Simulation summary

According to rev-vdW-DF2, C3 Ge3 Pb1 Si5 (space group No. 156) (in the NbSi5C3Ge3 lattice) has a density of states within about 0.4 eV of the Fermi level of 0.284 states/eV per atom.